* Ag<sub>2</sub>SnSeTe<sub>2</sub> in Cmc2<sub>1</sub>, orthorhombic: PET-MAD-S 1.6 (machine-learned potential) shear modulus (Hill average) 10.04 GPa, Young's modulus (Hill average) 27.87 GPa, Poisson's ratio (Hill average) 0.389, longitudinal speed of sound in a polycrystal 3.069 km/s, transverse speed of sound in a polycrystal 1.311 km/s, elastic Debye temperature 139.4 K
* TiSiC<sub>2</sub> in P3m1, trigonal: PET-OMAD-S (machine-learned potential) shear modulus (Hill average) 79.67 GPa, Young's modulus (Hill average) 208.3 GPa, elastic constant C11 325.2 GPa, elastic constant C12 109.6 GPa, elastic constant C13 130.4 GPa, elastic constant C33 242.3 GPa
* Ag<sub>2</sub>GeTe<sub>2</sub>S in Cmc2<sub>1</sub>, orthorhombic: MACE-MPA-0 (machine-learned potential) shear modulus (Hill average) 9.55 GPa, Young's modulus (Hill average) 26.38 GPa, highest zone-centre vibration of the computed cell 266.1 cm⁻¹, energy of mixing from Ag2GeS3 and Ag2GeTe3 in the Cmc21 structure 20.8 meV/atom, Poisson's ratio (Hill average) 0.381, longitudinal speed of sound in a polycrystal 3.009 km/s
* ordered Al<sub>0.75</sub>Ga<sub>0.25</sub>P<sub>0.5</sub>Sb<sub>0.5</sub> in C2, monoclinic: PET-OMAD-S+D3(BJ) (machine-learned potential) shear modulus (Hill average) 35.27 GPa, Young's modulus (Hill average) 90.47 GPa, highest zone-centre vibration of the computed cell 437.0 cm⁻¹, energy of mixing from Al2PSb and Ga2PSb in the I-42d structure 3.452 meV/atom, Poisson's ratio (Hill average) 0.283, Vickers hardness (empirical estimate) 5.325 GPa
* Al<sub>3</sub>PAsSb in Cm, monoclinic: PBEsol shear modulus (Hill average) 36.97 GPa, Young's modulus (Hill average) 94.13 GPa, Poisson's ratio (Hill average) 0.273, Vickers hardness (empirical estimate) 5.582 GPa, longitudinal speed of sound in a polycrystal 5.764 km/s
* Cu2GeSTeSe in P21: PBEsol shear modulus (Hill average) 27.81 GPa, Young's modulus (Hill average) 73.48 GPa, Poisson's ratio (Hill average) 0.321, longitudinal speed of sound in a polycrystal 4.332 km/s, transverse speed of sound in a polycrystal 2.223 km/s, elastic Debye temperature 266.3 K
* InGa3P2Bi2 in Amm2: SevenNet-0 (machine-learned potential) (remark: doubtful: it relaxed to a cell whose proportions differ from the given one's by over 8%) shear modulus (Hill average) 11.92 GPa, Young's modulus (Hill average) 32.48 GPa, Poisson's ratio (Hill average) 0.362, longitudinal speed of sound in a polycrystal 3.056 km/s, transverse speed of sound in a polycrystal 1.421 km/s, elastic Debye temperature 156.4 K
* ordered HfS<sub>0.5</sub>Se<sub>1.5</sub> in Pm, monoclinic: rVV10 shear modulus (Hill average) 23.41 GPa, Young's modulus (Hill average) 57.78 GPa, Poisson's ratio (Hill average) 0.234, hole mass (harmonic mean over directions) 0.357 m_e
* Cs<sub>2</sub>PtS<sub>2</sub> in Immm, orthorhombic: PET-OMAD-S (machine-learned potential) shear modulus (Hill average) 17.59 GPa, Young's modulus (Hill average) 45.30 GPa, Poisson's ratio (Hill average) 0.288, longitudinal speed of sound in a polycrystal 3.073 km/s, transverse speed of sound in a polycrystal 1.677 km/s, elastic Debye temperature 183.6 K
* Ga2AlB2Sb5 in R3m: PET-OMat-S (machine-learned potential) shear modulus (Hill average) 33.57 GPa, Young's modulus (Hill average) 84.36 GPa, elastic constant C11 101.4 GPa, elastic constant C12 32.12 GPa, elastic constant C13 31.84 GPa, elastic constant C33 127.6 GPa
* NiPdAg2O4 in P2/m: PET-OMAD-S (machine-learned potential) shear modulus (Hill average) 36.43 GPa, Young's modulus (Hill average) 99.96 GPa, highest zone-centre vibration of the computed cell 623.0 cm⁻¹, Poisson's ratio (Hill average) 0.372, longitudinal speed of sound in a polycrystal 4.887 km/s, transverse speed of sound in a polycrystal 2.208 km/s
* RbIBr2 in R-3m: PET-OMAD-S+D3(BJ) (machine-learned potential) shear modulus (Hill average) 4.96 GPa, Young's modulus (Hill average) 13.44 GPa, elastic constant C11 24.73 GPa, elastic constant C12 13.09 GPa, elastic constant C13 7.34 GPa, elastic constant C33 35.68 GPa
* SrCuIn<sub>2</sub>Sn in I4mm, tetragonal: SevenNet-0 (machine-learned potential) shear modulus (Hill average) 7.51 GPa, Young's modulus (Hill average) 21.27 GPa, elastic constant C11 55.92 GPa, elastic constant C12 31.60 GPa, elastic constant C13 37.21 GPa, elastic constant C33 52.01 GPa
* Ca2AuO2Cl in R-3m: PET-MAD-S 1.6 (machine-learned potential) shear modulus (Hill average) 22.57 GPa, Young's modulus (Hill average) 60.53 GPa, elastic constant C11 99.92 GPa, elastic constant C12 51.15 GPa, elastic constant C13 39.77 GPa, elastic constant C33 109.6 GPa
* CaMg<sub>2</sub>P<sub>2</sub>O<sub>8</sub> in P-3, trigonal: PET-MAD-S 1.6 (machine-learned potential) shear modulus (Hill average) 31.93 GPa, Young's modulus (Hill average) 85.38 GPa, elastic constant C11 139.3 GPa, elastic constant C12 59.52 GPa, elastic constant C13 64.94 GPa, elastic constant C33 128.2 GPa
* Hg<sub>6</sub>S<sub>5</sub>Se in R3m, rhombohedral: PBEsol shear modulus (Hill average) 15.36 GPa, Young's modulus (Hill average) 42.38 GPa, elastic constant C11 80.82 GPa, elastic constant C12 51.18 GPa, elastic constant C13 42.48 GPa, elastic constant C33 91.42 GPa
* TaIr in Pnma, orthorhombic: PET-OMat-S (machine-learned potential) shear modulus (Hill average) 100.4 GPa, Young's modulus (Hill average) 265.1 GPa, Poisson's ratio (Hill average) 0.320, longitudinal speed of sound in a polycrystal 4.486 km/s, transverse speed of sound in a polycrystal 2.307 km/s, elastic Debye temperature 302.6 K
* ordered CuTa<sub>0.25</sub>Nb<sub>0.75</sub>O<sub>3</sub> in C2, monoclinic: MACE-MPA-0 (machine-learned potential) shear modulus (Hill average) 24.11 GPa, Young's modulus (Hill average) 63.72 GPa, highest zone-centre vibration of the computed cell 866.0 cm⁻¹, energy of mixing from CuNbO3 and CuTaO3 in the C2/m structure -1.243 meV/atom, Poisson's ratio (Hill average) 0.321, longitudinal speed of sound in a polycrystal 4.218 km/s
* Cu3NbSe3Te in R3m: PET-OMAD-S (machine-learned potential) shear modulus (Hill average) 22.77 GPa, Young's modulus (Hill average) 56.93 GPa, elastic constant C11 64.65 GPa, elastic constant C12 20.25 GPa, elastic constant C13 26.09 GPa, elastic constant C33 68.26 GPa
* Ba2P in Pnnm: PET-OMat-S (machine-learned potential) shear modulus (Hill average) 10.47 GPa, Young's modulus (Hill average) 27.08 GPa, Poisson's ratio (Hill average) 0.293, longitudinal speed of sound in a polycrystal 3.125 km/s, transverse speed of sound in a polycrystal 1.690 km/s, elastic Debye temperature 156.5 K
* AuCuIn<sub>2</sub>Te<sub>4</sub> in I-42m, tetragonal: PBEsol shear modulus (Hill average) 17.88 GPa, Young's modulus (Hill average) 48.00 GPa, elastic constant C11 65.00 GPa, elastic constant C12 43.66 GPa, elastic constant C13 43.32 GPa, elastic constant C33 65.23 GPa
* ordered In<sub>0.5</sub>Ga<sub>0.5</sub>S in Pmn2<sub>1</sub>, orthorhombic: PET-OMAD-S (machine-learned potential) shear modulus (Hill average) 22.28 GPa, Young's modulus (Hill average) 54.06 GPa, highest zone-centre vibration of the computed cell 355.2 cm⁻¹, energy of mixing from InS and GaS in the Pnnm structure 9.929 meV/atom, Poisson's ratio (Hill average) 0.213, longitudinal speed of sound in a polycrystal 3.566 km/s
* ordered Ba<sub>0.5</sub>Sr<sub>0.5</sub>PdZn in P-3m1, trigonal: HSE06 shear modulus (Hill average) 19.62 GPa, Young's modulus (Hill average) 51.45 GPa, elastic constant C11 82.31 GPa, elastic constant C12 47.56 GPa, elastic constant C13 28.71 GPa, elastic constant C33 53.25 GPa
* NbMo2AlC2 in P63/mmc: SevenNet-0 (machine-learned potential) shear modulus (Hill average) 60.76 GPa, Young's modulus (Hill average) 164.5 GPa, elastic constant C11 274.3 GPa, elastic constant C12 139.4 GPa, elastic constant C13 153.2 GPa, elastic constant C33 246.6 GPa